Simulation summary

MnHg2In4Sn2 (space group #10)
functional: r2SCAN
magnetic moment per atom: 0.00 μ_B/atom

WS2 (space group #157)
functional: r2SCAN+rVV10
magnetic moment per atom: 0.00 μ_B/atom

C15 PrNi2
functional: r2SCAN
remark: 4f moments left out
magnetic moment per atom: 0.00 μ_B/atom

Y6Bi5Te7 (space group C222)
functional: r2SCAN+rVV10
magnetic moment per atom: 0.00 μ_B/atom